tetragonal AlAg2BS4 (No. 82) by r2SCAN+rVV10, without spin-orbit coupling, over all directions => CBM effective mass 0.30 m₀
hexagonal AlLa3CaS7 (No. 173) by r2SCAN meta-GGA => CBM effective mass 2.48 m₀
argyrodite Ag7PS6 by r2SCAN, without spin-orbit coupling, over all directions => CBM effective mass 0.24 m₀
In2SnO5 (Cmcm) by r2SCAN meta-GGA => CBM effective mass 0.24 m₀
Bi6TeO12 (R-3) by HSE06 with spin-orbit coupling where it matters, over all directions => CBM effective mass 1.03 m₀
trigonal Ga4In2O9 (No. 165) by HSE06 with spin-orbit coupling where it matters, over all directions => CBM effective mass 0.24 m₀
β-indium sulfide by r2SCAN, without spin-orbit coupling, over all directions => CBM effective mass 0.20 m₀
magnesium scandium selenide spinel by r2SCAN+rVV10, without spin-orbit coupling, over all directions => CBM effective mass 0.57 m₀
cubic Mg2BiO4 (No. 227) by HSE06 with spin-orbit coupling where it matters, over all directions (remark: without spin-orbit coupling) => CBM effective mass 0.67 m₀
SrLa2O4 (Fd-3m) by HSE06 with spin-orbit coupling where it matters, over all directions => CBM effective mass 0.49 m₀
orthorhombic perovskite lanthanum yttrium oxide by HSE06 with spin-orbit coupling where it matters, over all directions => CBM effective mass 2.40 m₀
orthorhombic calcium bismuth tantalate (No. 36) by r2SCAN+rVV10 => CBM effective mass 0.87 m₀